{"formula": "Ga₄Al₂PSb₅", "sg": "P3m1", "xc": "PBEsol", "V/N [Å³ per atom]": 27}
{"formula": "BaPdSn", "sg": "P6₃/mmc", "xc": "vdW-DF-C09", "V/N [Å³ per atom]": 29}
{"formula": "MgZn3Ge4As8", "sg": "P1", "xc": "LDA", "remark": "doubtful: it includes the strain energy of another functional's geometry", "E_f [eV atom⁻¹]": -0.1}
{"formula": "MgTiCuZn", "sg": "F4̄3m", "case": "at 15 gigapascals", "xc": "HSE06", "V/N [Å³ per atom]": 14}